Compound; Space group; Case; Theory; Remark; ε(+1/-1) − E_VBM,bulk at the core [eV]
GaAs; F-43m; Mg on Ga's site at the As core of the Frank partial of vacancy type, Burgers vector 1/3⟨111⟩, line along ⟨110⟩, fault plane (111), lowest core structure found, one defect per 16.0 Å of line; HSE06 on r2SCAN geometries; "not checked against measurements; includes the potential of a charged line, which depends on the cell"; 0.66